Simulation summary

monoclinic Be2ZnSe3 in No. 9, ε_biax = +1.2% in the (001) plane by PET-OMat-S (machine-learned potential) → strain energy Es 2.672 meV/atom, avg. in-plane stress (+ = tension) 1.808 GPa
orthorhombic CaScGe2 in No. 38 by DFT (PBEsol) → bulk modulus 70 GPa
tetragonal Rh2PdAl in No. 139 by PET-MAD-S 1.6 (machine-learned potential) → lowest zone-center optical phonon frequency (negative if imaginary) 148.4 cm-1
monoclinic Ga2S2Te in No. 9 by PET-OMat-S (machine-learned potential) → volume per atom 27.1 Å³/atom